- orthorhombic Sc<sub>2</sub>HfPt<sub>3</sub>Ge<sub>3</sub> (Amm2, orthorhombic): r²SCAN ratio of absorption cross-section to particle volume for a small sphere suspended in water at wavelengths of 400 to 700 nm 13 μm²/μm³, ratio of absorption cross-section to particle volume for a small sphere suspended in water at wavelengths of 700 to 1350 nm 5.8 μm²/μm³
- Sr3Hg2 (P4/mbm): r²SCAN ratio of absorption cross-section to particle volume for a small sphere suspended in water at wavelengths of 400 to 700 nm 63 μm²/μm³, ratio of absorption cross-section to particle volume for a small sphere suspended in water at wavelengths of 700 to 1350 nm 5.0 μm²/μm³
- orthorhombic Ti<sub>2</sub>PdC (Cmcm, orthorhombic): r²SCAN ratio of absorption cross-section to particle volume for a small sphere suspended in water at wavelengths of 400 to 700 nm 14 μm²/μm³, ratio of absorption cross-section to particle volume for a small sphere suspended in water at wavelengths of 700 to 1350 nm 5.4 μm²/μm³
- Y2NiRh3Ga4 (P-4m2): r²SCAN ratio of absorption cross-section to particle volume for a small sphere suspended in water at wavelengths of 400 to 700 nm 20 μm²/μm³, ratio of absorption cross-section to particle volume for a small sphere suspended in water at wavelengths of 700 to 1350 nm 5.2 μm²/μm³